DFT results

We ran HSE06 on r²SCAN geometries on an O atom (bonded to 2 In, 1 Ga and 1 Zn; 3.75 Å from the defect) at interstitial H (charge -1; as a hydroxyl; nearest metals In at 2.3 Å, Ga at 2.5 Å, In at 2.5 Å, Ga at 2.8 Å and Zn at 3.0 Å) in a-InGaZnO4 model prepared by cooling at 3 K/ps (remark: such values missed their lab check; a learned potential made the glass; metals trap two of the electrons, and in HSE06 such forms are almost never as stable as charge +1) and found that its ¹⁷O NMR quadrupolar coupling parameter C_Q is -3.77 MHz.